crystal & space group & method & volume [Å³/atom] \\
\hline
AuNa$_{4}$Br$_{2}$Cl & P2/m & LDA & 23.0 \\
SnIn$_{2}$Te$_{5}$ & P1 & r2SCAN & 40.5 \\